Simulation summary

We ran r2SCAN+rVV10 on a zero-bias junction of w-Al₀.₆₇Sc₀.₃₃N(0001) with Ti-terminated TiN(111) on both sides (8 cation planes thick, ordered alloy with zigzag chains of the rarer cation, rock-salt TiN strained to fit the film, abrupt single-domain model, with Sc in place of all the outermost cations at its top interface, polarized toward the top interface) (remark: not checked against measurements) and found that its mean out-of-plane polar cation-anion offset in the bulk is 0.50 Å.